First-principles data

* hexagonal dimanganese nitride (P6₃/mmc): r2SCAN cell parameter a 2.606 Å, c-axis lattice parameter 8.760 Å, D_calc 7.985 g/cc, ⟨d_NN⟩ 1.946 Å; vs experimental value: a = 2.83 Å (ζ, hP3); Mn2N (phase not stated): density = 6.51 g/cm³ (X-ray)
* orthorhombic AgCdY₁₀ (Cmmm): LDA mean density of states in a window of roughly ±0.4 eV centred on E_F 1.499 states/eV per atom
* trigonal ScZnCuO₃ (P3m1): r²SCAN+D3(BJ) ΔE_f -2.07 eV per atom
* tetragonal Mn₆SiGeC₂ (I4̄2m), (001) plane strained biaxially by +2%: r2SCAN ε_zz (z normal to the (001) plane) -0.760 %
* tetragonal Cu₃Pd₅ (I4mm): r2SCAN D_calc 10.95 g/cc, ⟨d_NN⟩ 2.610 Å, cell parameter a 3.820 Å, c-axis lattice parameter 15.02 Å, average nearest-neighbor distance at the 12-coordinate Pd site 2.714 Å
* La4AsPTe2 (Pmm2), -1% biaxial strain in the (001) plane: optB88-vdW mean density of states in a window of roughly ±0.2 eV centred on E_F 0.315 states/eV per atom
* C10Br8N2 (P21/c): DD-r²SCANH calculated E_gap 4.50 eV
* hexagonal Sn₂AuNi₃ (P6₃/mmc), (0001) plane strained biaxially by +1.5%: r2SCAN V/N 16.8 Å³ per atom
* monoclinic Sn₂CuAs₃ (Cc): PET-OMAD-S (machine-learned potential) (remark: without LO-TO splitting) highest-frequency Γ mode without LO–TO splitting 251 cm^-1
* orthorhombic MoReSe₄ (Cmmm): PET-OMat-S (machine-learned potential) (remark: doubtful: it relaxed to a cell whose proportions differ from the given one's by over 8%) min. optical phonon freq. at Γ (imag. as negative) 30.58 cm^-1
* monoclinic Sn₂Zn₄La₃ (C2/m): PBEsol V/N 24.2 Å³ per atom
* monoclinic Ga₂AuAgO₄ (C2): r²SCAN+D3(BJ) V/N 15.2 Å³ per atom